HfTa$_{2}$NbC$_{4}$ [C2/m], neutral v$_{Hf}$, vs. pure elements, 32 atoms/cell by DFT (PBEsol) => formation energy E$_{f}$ 5.7 eV